At the PET-MAD-S 1.6 (machine-learned potential) level, Mg2InN in P63/mmc (remark: without LO-TO splitting) shows a highest Γ-point phonon frequency of 493 cm-1.
At the PBEsol level, BaSr<sub>2</sub>Pb<sub>3</sub>S<sub>6</sub> in C2/m (remark: without LO-TO splitting) shows a highest Γ-point phonon frequency of 240 cm-1.
At the PBEsol level, RuRh<sub>2</sub>Ag in P4/mmm (remark: without LO-TO splitting) shows a highest Γ-point phonon frequency of 254 cm-1.
According to PET-OMat-S (machine-learned potential), Ta<sub>2</sub>WNb<sub>2</sub>C<sub>5</sub> in P3m1 (remark: without LO-TO splitting) has a highest Γ-point phonon frequency of 690 cm-1.
At the PET-MAD-S 1.6 (machine-learned potential) level, CaLaIrIn in Amm2 (remark: without LO-TO splitting) shows a highest Γ-point phonon frequency of 174 cm-1.
At the HSE06 level, BaPdZn<sub>2</sub>Ga in Imm2 (external pressure of 2 GPa) (remark: without LO-TO splitting) shows a highest Γ-point phonon frequency of 200 cm-1.
At the PET-OMat-S (machine-learned potential) level, Ti<sub>2</sub>PtSi<sub>2</sub> in P4/mbm (remark: without LO-TO splitting) shows a highest Γ-point phonon frequency of 474 cm-1.
At the MACE-MPA-0 (machine-learned potential) level, Nb<sub>2</sub>Ru in I4/mcm (remark: without LO-TO splitting) shows a highest Γ-point phonon frequency of 219 cm-1.
At the r2SCAN level, ordered Sc<sub>0.25</sub>In<sub>0.25</sub>Ga<sub>0.5</sub>N in P3m1 (external pressure of 1.5 GPa) (remark: without LO-TO splitting) shows a highest Γ-point phonon frequency of 702 cm-1.
According to PBEsol, Na<sub>2</sub>Ga<sub>2</sub>OSe<sub>3</sub> in C2 (uniaxially strained by -1% along [010]) (remark: without LO-TO splitting) has a highest Γ-point phonon frequency of 601 cm-1.
At the Stillinger-Weber (force field) level, ordered ZnS<sub>0.4</sub>Se<sub>0.2</sub>Te<sub>0.4</sub> in R3m (remark: without LO-TO splitting) shows a highest Γ-point phonon frequency of 440 cm-1.
At the PBEsol level, YPd<sub>5</sub>Sn in P4/mmm (remark: without LO-TO splitting) shows a highest Γ-point phonon frequency of 214 cm-1.
At the PET-MAD-S 1.6+D3(BJ) (machine-learned potential) level, Fr<sub>4</sub>ZnSb<sub>2</sub> in R-3m (remark: without LO-TO splitting) shows a highest Γ-point phonon frequency of 303 cm-1.
According to PBEsol, AuInAg<sub>2</sub> in P4/mmm (remark: without LO-TO splitting) has a highest Γ-point phonon frequency of 151 cm-1.
According to PET-OMAD-S (machine-learned potential), ordered LiAl<sub>0.5</sub>Ga<sub>0.5</sub>Se<sub>2</sub> in I-4 (remark: without LO-TO splitting) has a highest Γ-point phonon frequency of 359 cm-1.
At the PET-OMAD-S (machine-learned potential) level, TiV<sub>2</sub>Ga<sub>3</sub> in Cmmm (uniaxially strained by -1.2% along [010]) (remark: without LO-TO splitting) shows a highest Γ-point phonon frequency of 304 cm-1.
According to SG4, Sn5SSe3Te in R3m (+1.5% uniaxial strain along [0001]) (remark: without LO-TO splitting) has a highest Γ-point phonon frequency of 199 cm-1.
According to HSE06, ZnScAsSe in R3m (remark: without LO-TO splitting) has a highest Γ-point phonon frequency of 273 cm-1.
At the EAM (force field) level, Ti<sub>3</sub>Mo<sub>2</sub> in R-3m ((0001) biaxial strain, ε<sub>∥</sub> = +2%, ε<sub>⊥</sub> = 0) (remark: without LO-TO splitting) shows a highest Γ-point phonon frequency of 297 cm-1.
According to SevenNet-l3i5 (machine-learned potential), Li<sub>2</sub>CaOTe in P4/mmm (remark: without LO-TO splitting) has a highest Γ-point phonon frequency of 351 cm-1.
At the BEEF-vdW level, ScAuTe<sub>2</sub> in R-3m (remark: without LO-TO splitting) shows a highest Γ-point phonon frequency of 230 cm-1.
At the MACE-MPA-0 (machine-learned potential) level, Ba<sub>2</sub>CuAuO<sub>4</sub> in P4/mmm (remark: without LO-TO splitting) shows a highest Γ-point phonon frequency of 536 cm-1.
At the PET-OMAD-S (machine-learned potential) level, Ga4PAs3 in Pm (remark: without LO-TO splitting) shows a highest Γ-point phonon frequency of 338 cm-1.
According to MACE-MPA-0 (machine-learned potential), W<sub>2</sub>AlNi in Pmm2 (remark: without LO-TO splitting) has a highest Γ-point phonon frequency of 268 cm-1.
At the LDA level, YSeI in Pmmn (-3% biaxial strain parallel to (001)) (remark: without LO-TO splitting) shows a highest Γ-point phonon frequency of 245 cm-1.
At the PET-OMAD-S (machine-learned potential) level, CuIn2PSe2 in I-4m2 (at 4 GPa) (remark: without LO-TO splitting) shows a highest Γ-point phonon frequency of 333 cm-1.
At the PBEsol level, Y<sub>2</sub>AgCu in P4/mmm (remark: without LO-TO splitting) shows a highest Γ-point phonon frequency of 163 cm-1.
According to r2SCAN, Zr2C in P-3m1 (remark: without LO-TO splitting) has a highest Γ-point phonon frequency of 541 cm-1.
According to PET-OMAD-S+D3(BJ) (machine-learned potential), ordered W<sub>0.75</sub>Mo<sub>0.25</sub>STe in P3m1 (-3% biaxial strain parallel to (0001)) (remark: without LO-TO splitting) has a highest Γ-point phonon frequency of 431 cm-1.
According to r2SCAN, Al6Ge5 in R-3c (remark: without LO-TO splitting) has a highest Γ-point phonon frequency of 345 cm-1.
At the PBEsol level, LiVF<sub>6</sub> in C2/m (remark: without LO-TO splitting) shows a highest Γ-point phonon frequency of 674 cm-1.
According to PBEsol, SnHf2SiO8 in Immm (remark: without LO-TO splitting) has a highest Γ-point phonon frequency of 811 cm-1.